Simulation summary

A Bi-for-Al substitution in alpha-alumina was studied in r²SCAN, where its d_min(Bi–O), q = +2 equals 2.01 Å, its displacement of Bi from the lattice site in charge state +2 equals 0.08 Å, its d_min(Bi–O), q = +1 equals 2.07 Å, its displacement of Bi from the lattice site in charge state +1 equals 0.25 Å, its d_min(Bi–O), q = -1 equals 2.12 Å and its displacement of Bi from the lattice site in charge state -1 equals 0.58 Å.